DFT results

Q: What does r2SCAN meta-GGA give for KCu₃P₃O₈F₆ [C2/c]?
A: The ratio of bulk to shear moduli (K/G) is 2.18, the vl is 3.97 km s⁻¹, the transverse sound velocity is 2.12 km s⁻¹, the Debye-averaged speed of sound is 2.37 km s⁻¹, the θ_Debye is 299 K and the minimum lattice thermal conductivity is 0.82 W m-1 K-1.

Q: What does r2SCAN meta-GGA give for SrIrPdGaSn [P4/nmm] (remark: metallic, and in good metals electrons carry most of the heat)?
A: The ratio of bulk to shear moduli (K/G) is 2.62, the vl is 3.98 km s⁻¹, the transverse sound velocity is 2.00 km s⁻¹, the Debye-averaged speed of sound is 2.24 km s⁻¹, the θ_Debye is 242 K and the minimum lattice thermal conductivity is 0.58 W m-1 K-1.

Q: What does r2SCAN meta-GGA give for Cu₂MnAlSe₄ [I4̄2m] (remark: metallic, and in good metals electrons carry most of the heat)?
A: The ratio of bulk to shear moduli (K/G) is 3.51, the vl is 4.28 km s⁻¹, the transverse sound velocity is 1.94 km s⁻¹, the Debye-averaged speed of sound is 2.19 km s⁻¹, the θ_Debye is 233 K and the minimum lattice thermal conductivity is 0.58 W m-1 K-1.

Q: What does r2SCAN meta-GGA give for Ba₂MnIr₃O₁₂ [R3̄m] (remark: metallic, and in good metals electrons carry most of the heat)?
A: The ratio of bulk to shear moduli (K/G) is 1.60, the vl is 5.40 km s⁻¹, the transverse sound velocity is 3.16 km s⁻¹, the Debye-averaged speed of sound is 3.50 km s⁻¹, the θ_Debye is 438 K and the minimum lattice thermal conductivity is 1.2 W m-1 K-1.